Computed values

compound & case & functional & remark & quadrupole coupling C_Q of ¹⁷O [MHz] \\
\hline
amorphous indium zinc oxide with an atomic In:Zn ratio of 1:5 & O atom (bonded to 2 In and 2 Zn; to 2 In and 1 Zn without the defect; 3.75 Å from the defect) at interstitial H (charge +1; as a hydroxyl; nearest metals Zn at 2.4 Å, Zn at 2.4 Å, Zn at 2.5 Å, In at 2.7 Å and Zn at 2.7 Å) & LAK on r2SCAN geometries & such values missed their lab check; a learned potential made the glass & -3.01 \\